Computed values

C diffusion along the coincidence interface of Rh(111) with TiN(001) (matched at 16:11 surface cells, rotated by 4.3°, TiN strained by 2.4% and -0.8%) was studied in PBEsol (remark: the same calculation in r2SCAN missed its lab check; an idealized interface), where its segregation energy from its most stable site in bulk Rh (negative if bound) equals -0.85 eV.

intergranular diffusion of Cl along the Σ5 (310)[001] symmetrical tilt boundary in fcc Rh was studied in RPBE (remark: the same calculation in r2SCAN missed its lab check), where its segregation energy from its most stable site in bulk Rh (negative if bound) equals -1.45 eV.